Computed values

Within Boltzmann equation in PET-MAD, on a structure that the potential relaxed and DFT didn't, BiBa₄KP₂ (I4/mcm) (temperature: 300) is found to have a MLIP-BTE ⟨κ_lat⟩ at room temperature of 1.13 W/m-K, a largest eigenvalue of the κl tensor at room temperature (MLIP + BTE) of 1.27 W/m-K, a MLIP-BTE phonon thermal conductivity at room temperature, minimised over all directions of 0.84 W/m-K, a max-to-min anisotropy ratio of the phonon thermal conductivity at room temperature from BTE calculations with a machine-learned force field of 1.51, an average lattice thermal conductivity without isotope scattering at room temperature from the Boltzmann transport equation with a machine-learned interatomic potential of 1.13 W/m-K and an average phonon linewidth-to-frequency ratio at room temperature from the Boltzmann transport equation with a machine-learned interatomic potential of 2.5 %.
MoSi₂P₂Te₂ (P6̄m2) was studied in r2SCAN+rVV10, where its formation energy per atom equals -0.2 eV per atom.
PbI2 (Pnma) was studied in r²SCAN, where its electronic dielectric constant equals 6.86. Experiment gives PbI2 (2H, P-3m1) an electronic permittivity of 6.1 (in the basal plane).
LiMgN (lithium magnesium nitride) (R3̄m) was studied in r²SCAN, where its calculated density equals 2.43 g/cc, its ΔE vs. competing phases equals 43 meV atom⁻¹ and its E_coh equals 3.43 eV per atom. In experiments on LiMgN (antifluorite type), the density is 2.41 g/cm³.
Within GGA-PBEsol, Sc₂BC₂ (I4/mmm) is found to have a ρ(300 K) for 8 nm × 8 nm wire of 17.3 μΩ cm.
Rh₆MgCa₄Sb₆ (Im3̄m) was studied in a learned potential, at 300 K with vibrations, on a structure that the potential relaxed and DFT didn't, where its finite-temperature volume V at room temperature (MLIP, vibrations included) equals 20.61 Å^3/atom.
Within r²SCAN, BePbSiO₄ (Cc) is found to have a net magnetic moment μ of 0.0 μB/atom.
SrCaTe₂O₆ (P1) was studied in DD-r2SCANH with spin-orbit coupling, where its minimum direct energy gap less the fundamental gap with the dielectric-dependent hybrid DD-r²SCANH equals 0.08 eV.
MoNbCsO₆ (Imma) was studied in DD-r2SCANH with spin-orbit coupling, where its calculated Eg equals 3.9 eV.
NaLaTe2 (R-3m) was studied in HSE, where its calculated Eg equals 2.1 eV.
Within r2SCAN+rVV10, KSn4(PO4)3 (F-43c) is found to have a calculated density of 4.11 g/cc, a ΔE vs. competing phases of -18 meV atom⁻¹ and an E_coh of 5.11 eV per atom. Experiment gives KSn4(PO4)3 (R3c) a density of 3.999 g/cm³ (X-ray density, X-ray diffraction).
Within HSE, ScCd₂SbO₆ (R3) is found to have a calculated Eg of 3.7 eV.